Crystal  System  Functional  Remark  Δn$_s$ in the atomic sphere relative to the same atom without the defect
InGaZnO$_4$ quenched into the amorphous state at 3 K ps⁻¹  Zn atom (with a share of the trapped electrons; neighbours O at 1.97, 1.98 and 1.99 Å; nearest metal In at 2.58 Å; 1.99 Å from the defect) at an O vacancy (charge 0; the missing O was bonded to 1 In, 1 Ga and 1 Zn; nearest metals In at 1.7 Å, Zn at 2.0 Å, Ga at 2.1 Å, Zn at 2.8 Å and Ga at 3.1 Å)  r²SCAN  a learned potential made the glass; it may ionize in a larger cell  0.06